Calculated properties

erbium-doped TiO2 anatase (2 Er in place of titanium and 1 vacant oxygen site in 8 formula units), most stable configuration found, fully relaxed cell, P1 symmetry, ideal anatase axes with a ≤ b by DFT-LDA (remark: not checked against measurements; the anatase cell is probably only metastable) -> maximum deviation of the cell angles from 90° 16.2 °